{"formula": "ZnNi7Al16O32", "sg": "Cm", "xc": "r²SCAN+U", "shear modulus [GPa]": 60, "Young's modulus [GPa]": 163}
{"formula": "barium zinc gallium fluoride BaZnGaF₇", "sg": "#14", "xc": "DFT-r2SCAN", "density [g/cm³]": 5.14, "energy above competing phases [meV/atom]": -4, "cohesive energy [eV/atom]": 4.50}